[HSE03] MgZnBi4O12 in #6 (remark: doubtful: it includes the strain energy of another functional's geometry): mixing enthalpy with respect to Pmn21 MgBi2O6 and Pmn21 ZnBi2O6 = -0.118 meV atom⁻¹